Simulation summary

Within DFT (r2SCAN), monoclinic rhodium gold germanide (Rh<sub>3</sub>AuGe<sub>4</sub>) [Pm, no. 6] is found to have a C<sub>44</sub> of 78.8 GPa, a C<sub>55</sub> of 88.4 GPa, a C<sub>66</sub> of 81.5 GPa, a C<sub>15</sub> of 2.7 GPa, a C<sub>25</sub> of -1.6 GPa and a C<sub>35</sub> of 4.6 GPa.